First-principles data

With r²SCAN+U, we obtain for Cr2O(SO4)2 in C2/c a modulus of elasticity in shear of 47 GPa and an E-modulus of 117 GPa.
Calculations on the (112) surface plane of Pd₃Se in #63 with r2SCAN yield a surface formation energy of 0.8 J/m2.